A (110)-oriented surface of CuInSn intermetallic (F-43m, cubic) (17.8 Å thick film) was studied in PBEsol (remark: doubtful), where its electronic density of states near the Fermi level (within about 0.2 eV) equals 0.332 states/eV per atom.
Within PBEsol, substitutional Al on the Hg site (Al_Hg) in beryllium mercury sulfide BeHgS2 (P-4m2, tetragonal) (1 of 8 replaced) is found to have a computed largest gap near EF of 1.212 eV and a computed gap between the highest occupied and lowest unoccupied levels of 0.000 eV.
A (11-20)-oriented surface of Y4ZnC2Bi (P-6m2, hexagonal) (9.1 Å thick film) was studied in LDA, where its work function Φ equals 2.7 eV.
Within LDA, AgSO4 (I-4) is found to have an average volume per atom of 13 Å³/atom.
A neutral Fr monovacancy (V_Fr) in Fr2AsCl5 (I4mm, tetragonal) (32 atoms per supercell) was studied in r2SCAN, where its net magnetic moment of the simulation cell (spin only) equals 0.949 μ_B and its maximum spin magnetic moment on a single atom equals 0.082 μ_B.
A (001)-oriented surface of ZrTa5Mo6 intermetallic (Immm, orthorhombic) (6.8 Å thick film) was studied in PBEsol, where its electronic density of states near the Fermi level (within about 0.2 eV) equals 1.078 states/eV per atom.
Within r2SCAN, substitutional I on the Te site (I_Te) (site 2 of 5) in La4SbTe7 (P-4m2, tetragonal) (1 of 14 replaced) is found to have an electronic density of states near the Fermi level (within about 0.4 eV) of 0.186 states/eV per atom.
Within r2SCAN, Na substituting for Mg (site 1 of 2) in Mg2SiO4 (P-3m1) (1 in 12) is found to have a substitutional energy of 4.6 eV.
Within TPSSh, a neutral O monovacancy (V_O) in ThOI2 (R3m, rhombohedral) (28 atoms per supercell) is found to have a computed largest gap near EF of 1.419 eV and a computed gap between the highest occupied and lowest unoccupied levels of 0.992 eV.
Within LDA, a (010)-oriented surface of RbBr2Cl (Cm, monoclinic) (7.7 Å thick film) is found to have a CBM depth below vacuum of 4.2 eV.
Within PBEsol, a (11-20)-oriented surface of PtNi2Cu3 intermetallic (P3m1, trigonal) (5.2 Å thick film) is found to have a magnetic moment of 0.2 μB/atom.
Within HSE06, Ca3InGa intermetallic (Cmcm, orthorhombic) is found to have an electronic density of states near the Fermi level (within about 0.2 eV) of 0.383 states/eV per atom.